First-principles data

zinc-blende GaP [F-43m], O on P's site, in its lowest form at each charge by DD-r²SCAN (remark: not checked against measurements) → lowest principal value of the force dipole tensor at defect charge q = 0 (positive when it dilates the crystal) -10.9 eV, second-largest principal component of the elastic dipole tensor for charge state 0 (positive if the defect expands the lattice) -10.9 eV, largest eigenvalue of the defect force-dipole tensor at charge 0 (positive when the defect expands the lattice) 0.8 eV
α-cristobalite SiO2(101) surface with a single-silanol density of 4.9 nm⁻², reaction O-VOCl2* + H2O → O-VOCl(OH)* + HCl (co-reactant's ligand exchange; following O-H* + VOCl3 → O-VOCl2* + HCl; the grafted V is bonded to one O of the surface), 1.63 nm² cell by transition-state theory on RPBE//r²SCAN+rVV10 (remark: r2SCAN+rVV10 missed its lab check on barriers; the products lie above the transition state) → decadic logarithm of the rate per available site in 1/s, from the gas phase over the barrier, at 1 Torr and 100 °C -9.0, decadic logarithm of the rate per available site in 1/s, from the gas phase over the barrier, at 1 Torr and 200 °C -7.0, decadic logarithm of the rate per available site in 1/s, from the gas phase over the barrier, at 1 Torr and 300 °C -5.7, decadic logarithm of the rate per available site in 1/s, from the gas phase over the barrier, at 1 Torr and 400 °C -4.7, base-10 logarithm of the rate constant (s⁻¹) at 100 °C, with the adsorbed state as the initial state -1.8, base-10 logarithm of the rate constant (s⁻¹) at 200 °C, with the adsorbed state as the initial state 1.0
gas-phase ion-pair formation e⁻ + SnMe3(NHtBu) → SnMe3⁻ + NHtBu⁺ (rearranged) + e⁻ by PBE0-D3(BJ)//ωB97X-D3(BJ) (remark: not checked against measurements) → 0 K thermochemical limit for the reaction 6.39 eV
otherwise hydrogen-terminated Si(001) 2x1 surface, reaction BH3(g) → BH2* + H* (dissociative adsorption; BH2 goes to the Ge atom and H to the Si atom) at the two atoms of one dimer (bare Si and bare Ge), 2.36 nm² cell by ωB97M-V//r²SCAN+rVV10 (remark: not checked against measurements) → adsorption energy prior to reaction, negative for binding -1.89 eV
diamond cubic elemental silicon [Fd-3m, no. 227], substitutional Ir impurity by DD-RSH-CAM (remark: not converged with the cell's size; spin-orbit coupling matters here, and is left out; less sure for a partly filled d or f shell) → transition level ε(0/−) measured from the VBM 0.94 eV, transition level ε(0/−) measured down from the CBM 0.14 eV [experiment: Si (Fd-3m): defect level below the conduction band 0.24 eV (for Ir, acceptor, substitutional, DLTS)]
bare Cu(111), ordered monolayer of the alcohol C8H18O (R-OH → RO* + ½ H2, R = octyl), 4.55 molecules per nm², 1 per cell by optB88-vdW on rev-vdW-DF2 geometries (remark: not checked against measurements; noisy by about 0.05 eV) → work function of the surface without the monolayer 5.08 eV
the reaction CH3CH2CH3* → CH3CH2CH2* + H* on Si-terminated IrSi(011) (axes b < a < c) by optB88-vdW//rev-vdW-DF2 (remark: not checked against measurements) → energy of reaction with all species adsorbed separately -0.32 eV
OH-terminated amorphous Al2O3 (7.2 OH nm⁻²), MoO2Cl2 adsorbed on a full inhibitor layer of benzotriazole (bound by benzotriazole + OH* → C6H4N3* + H2O; 3.6 per nm²), 1.11 nm² cell, gas at 10 Pa by transition-state theory on optB88-vdW//r²SCAN+rVV10 (remark: not checked against measurements; one patch of a glass that a learned potential made; the slab has a lower form; with estimated vibrations) → common logarithm of the fraction of sites occupied by the intact molecule at equilibrium at 400 °C, disregarding reactions -8.9
B2 nickel monoaluminide [Pm-3m, no. 221], Cd-for-Ni substitution by DFT-PBEsol (remark: not checked against measurements) → isotropic elastic dipole (positive for lattice expansion) 12.1 eV
Y adatom on a C15 Al2Y(100) slab terminated by Y atoms, ideal cut, lowest-energy termination by RPBE (remark: not checked against measurements; its lowest form is Y on Al's site plus Al adatom; uses lower magnetic states in which it wasn't relaxed; this ideal face wouldn't be stable in equilibrium) → ΔE_f^eff vs. stoichiometric bulk at 300 °C 0.38 eV
clean Ru(0001), Cl atom (in Cl3MoO; bonded to Mo, and to Ru of the surface) of the adsorbed product of the step MoOCl4 → MoOCl3* + Cl*, coverage 0.99 per nm² by r²SCAN on r²SCAN+rVV10 geometries (remark: the product may have lower forms) → Cl Bader charge (ground state) -0.50 e, final-state partial charge on Cl from Bader analysis, including the charge of the core hole -0.02 e, gain in QTAIM electron population of the adsorbate due to the core hole (exaggerates the charge transfer) 0.72
carbon–rhodium neutral-atom pair in isolation, lowest electronic state found, spin-unrestricted by scalar-relativistic r²SCAN → spin-squared expectation value ⟨S²⟩ at 0.15 Å 3.75, spin-squared expectation value ⟨S²⟩ at 0.2 Å 0.76, spin-squared expectation value ⟨S²⟩ at 0.25 Å 0.75, spin-squared expectation value ⟨S²⟩ at 0.3 Å 0.76, spin-squared expectation value ⟨S²⟩ at 0.35 Å 0.76, spin-squared expectation value ⟨S²⟩ at 0.4 Å 0.77